C6H16N2S4W [P-1] was studied in r2SCAN+rVV10, where its electron occupation of the 2p subshell per carbon atom equals 3.0, its centre of gravity of the occupied C 2p states with respect to the top of the valence band equals -5.38 eV, its electron occupation of the 3p subshell per sulfur atom equals 4.6 and its centre of gravity of the occupied S 3p states with respect to the top of the valence band equals -1.58 eV.